Computed values

amorphous InGaZnO4 of low density (5.24 g/cm³), O atom (bonded to 1 In and 2 Ga at 1.87 to 2.20 Å), defect-free, quenched sample 5 / r²SCAN with semicore states (remark: such values missed their lab check; a learned potential made the glass) / C_Q (e²qQ/h) of ¹⁷O: 6.69 MHz